DFT results

CoNiMn2 (P4/mmm) | DFT (LDA) (remark: doubtful: it includes the strain energy of another functional's geometry) | alloy formation enthalpy from the Pm-3m parent compounds NiMn and CoMn 15.54 meV/atom